DFT results

- Cs3Bi in Fm-3m, (311) surface: DFT-r2SCAN (remark: perhaps lowered by a distortion) specific surface energy 0.17 J m⁻²
- As₄Mg₃Ni₇(001) slab in C2/m, non-spin-polarized: DFT-r2SCAN specific surface energy 1.13 J m⁻²
- LiCr3O(PO4)3 in P21/m, (001) surface: DFT-r2SCAN specific surface energy 0.86 J m⁻²
- BaSrNBr in R-3m, (01-15) surface: r2SCAN+rVV10 specific surface energy 0.52 J m⁻²
- ZrPtPb in F-43m, (110) surface: DFT-r2SCAN specific surface energy 1.63 J m⁻²
- CuGaMnS₃(112) slab in Cm: DFT-r2SCAN specific surface energy 0.59 J m⁻²
- BaMo₂O₆Sr(211) slab in Fm-3m: DFT-r2SCAN specific surface energy 1.44 J m⁻²
- La3SbN2 in Pmmn, (001) surface: r2SCAN+rVV10 specific surface energy 0.88 J m⁻²